Compound & Space group & Method & Mixing enthalpy with respect to C2/c Ta2O5 and C2/c V2O5 [meV per atom] \\
\hline
TaV3O10 & P1 & r²SCAN & 7.769 \\